Computed values

* yttrium indium oxide (space group P63cm, No. 185), S(O) defect (site 3 of 4), 1 in 18: r²SCAN+rVV10 substitution energy 3.70 eV
* ZnVO3 (space group Cmcm), (010) surface, 15.2 Å film: r2SCAN surface energy 0.81 J/m2
* Nb5Ga3, (101) film, about 11 Å thick, with Ta for the outermost Nb: HISS computed band gap 0.00 eV
* CaF2-type cobalt disilicide, Nb(Si) defect, 1 in 16: r2SCAN substitution energy 0.57 eV
* TaNb3C2N2 (space group P-6m2), neutral O interstitial, 32-atom cell: HSE06 density of states within about 0.4 eV of the Fermi level 0.260 states/eV per atom
* CdZn3Te4 (space group R3m), (11-20) surface, 4.4 Å film: HISS electron affinity 2.81 eV
* RbCl3 (space group R-3m), Br substituting for Cl (4-fold site), 1 in 24: DD-r²SCANH computed widest gap near the Fermi level 6.031 eV, computed gap between filled and empty levels 6.031 eV
* HfNi2Rh (space group P4/mmm, No. 123), Mn(Rh) defect, 1 in 8: r2SCAN (remark: doubtful: two programs disagree under PBEsol) net spin moment of the cell 7.572 μB
* magnesium germanium nitride (space group I-42d, No. 122), (110)-oriented surface, 5.0 Å film: r2SCAN ionization energy 5.26 eV
* tetragonal silicon disulfide (space group I-42d, No. 122), Ni(Si) defect, 1 in 8: PBEsol net spin moment of the cell 2 μB, largest spin moment on one atom 0.765 μB
* Al5P4Sb (space group I-4), (100) surface, 8.8 Å film: HISS+SOC ionization energy 5.09 eV
* ClIRb (space group P-1, No. 2), Cs(Rb) defect, 1 in 10: HSE06 substitution energy -0.08 eV
* Ge4Nb3Ni4W (space group Pm, No. 6): r²SCAN-L (remark: doubtful: it includes the strain energy of another functional's geometry) energy of formation -0.35 eV/atom
* zinc-blende MgSe (space group F-43m), Nb substituting for Mg, 1 in 27: r²SCAN+rVV10 net spin moment of the cell 3 μB, largest spin moment on one atom 1.927 μB
* TiSiO4 (space group P63mc), (10-10) surface, 4.8 Å film: HSE06 computed band gap 2.24 eV
* VAgAl2 (space group P4/mmm): HSE12s density of states within about 0.2 eV of the Fermi level 0.231 states/eV per atom, mean Fermi velocity 4.173 10⁵ m/s
* BaCaIr2N2 (space group P-4m2, No. 115): BLYP density of states within about 0.4 eV of the Fermi level 0.357 states/eV per atom
* AuIrSr4 (space group P4/mmm, No. 123): optPBE-vdW (remark: doubtful: it includes the strain energy of another functional's geometry) energy of formation -0.46 eV/atom
* AlCaMgPt2 (space group I-4m2, No. 119), (100)-oriented surface, 6.1 Å film: r²SCAN+D3(BJ) (remark: doubtful) density of states within about 0.2 eV of the Fermi level 0.303 states/eV per atom
* CdPb3S2Se2 (space group R-3m, No. 166), (10-10)-oriented surface, 6.0 Å film: LDA electron affinity 4.67 eV
* Hf2Se8TiZr, S(Se) defect (site 2 of 4) in a sheet, 1 in 16: HSE06 computed widest gap near the Fermi level 1.048 eV, computed gap between filled and empty levels 1.048 eV
* Ba4PPt, film, in (001) orientation,, about 10 Å thick (on the ordered crystal's own axes), with Au for the outermost Pt: PBEsol mean distance to the nearest neighbour 3.071 Å, height between the outermost atoms 6.821 Å, distance from a replaced site to the nearest atom of the rest of the film 3.155 Å
* Ti11MoSe16 (space group Pm): GFN1-xTB (tight binding) density of states within about 0.4 eV of the Fermi level 2.612 states/eV per atom
* O5PVZn (space group C2/c, No. 15), neutral P(V) defect, 32-atom cell: HSE06 (remark: doubtful: the cell's symmetry or starting geometry may have kept it from a lower structure) mean outward shift of the defect site's first shell of neighbours 0.041 Å, largest shift of a host atom 0.367 Å
* N4Ta2TiW (space group P3m1, No. 156): HISS density of states within about 0.4 eV of the Fermi level 0.149 states/eV per atom
* Ag2TeS (space group Cmc21), (100) surface, 8.9 Å film: LDA computed smallest direct gap 0.893 eV
* B2GeMg2Rh5 (space group P4/mbm, No. 127), Ga(Ge) defect, 1 in 4: optB88-vdW density of states within about 0.4 eV of the Fermi level 0.243 states/eV per atom
* Cu14ZnGe (space group Amm2), neutral Cu vacancy (site 1 of 7), 48-atom cell, from the pure elements: r²SCAN+D3(BJ)-ATM+SOC (remark: doubtful: it includes the strain energy of another functional's geometry) defect formation energy 1.37 eV
* Na2O4PdZn (space group P2/m, No. 10): LDA (remark: doubtful: it includes the strain energy of another functional's geometry) energy of formation -1.43 eV/atom
* Cd2MgO8Zn5 (space group Pm, No. 6), neutral O(i) defect, 32-atom cell, from the pure elements: SevenNet-l3i5 (machine-learned potential) defect formation energy 1.67 eV
* BaOSr2 (space group Fd-3m, No. 227), Hf(Sr) defect, 1 in 16: r²SCAN+rVV10 (remark: doubtful: the moment doesn't fit the electron count, so bands are partly filled on this k-mesh) net spin moment of the cell 0.909 μB, largest spin moment on one atom 0.662 μB
* Ge2MnPdSr (space group I-4m2, No. 119): PBEsol net moment 0.62 μB/atom